DFT results

AlN, nitrogen–germanium defect pair (N_i–Ge_Al), charge state 0, Cs symmetry / PBEsol at r²SCAN's lattice / bond length N-N (at the defect): 1.467 Å
HfO2 in #29, nitrogen–nitrogen defect pair (N_O–N_O), charge state +3, on 3-fold and 4-fold coordinated O sites, C1 symmetry / r2SCAN / bond length N-N (at the defect): 1.173 Å / net spin moment: 1 μB